Calculated properties

| formula | space group | system | method | E_vac − E_VBM [eV] |
|---|---|---|---|---|
| (010) AlAs2Ga2P surface | Imm2, no. 44 | 5.9 Å film | HSE06@PBE | 5.8 |
| HSi3 | - | 2D form | vdW-DF2 | 5.1 |